Computed values

compound	system	method	remark	lowest unoccupied level of the slab (after the step, with any gaseous product gone, relative to vacuum) [eV]
hydroxylated α-cristobalite SiO2(101) (single silanols, 4.9 OH/nm²)	reaction Al-O-H* + InMe3 → Al-O-InMe2* + CH4 (next cycle's ligand exchange; following O-H* + AlMe3 → O-AlMe2* + CH4 and then O-AlMe2* + H2O → O-AlMe(OH)* + CH4 and then O-AlMe(OH)* + H2O → O-Al(OH)2* + CH4; the grafted Al is bonded to one O and one OH of the surface), 1.63 nm² cell	HSE06-D3(BJ)//r2SCAN+rVV10	the reference surface relaxed to a lower form; the starting fragment isn't quite the equation's	-1.08